## Al4 Co1 Ni5 Ta2 (space group #139)
TM results
remark: doubtful: it includes the strain energy of another functional's geometry
energy relative to the composition-weighted average of TaCo3Al2 and TaNi3Al2 in their P4/mmm forms: 8.822 meV atom⁻¹